[RPBE] Ir28Zn28B(0001) (P3) (remark: on the B side of (0001), O next to B, H to B and Ir): RPBE activation energy for H2O* dissociation = 0.30 eV, transition-state energy ETS for dissociative adsorption of H2O with the RPBE functional = -0.20 eV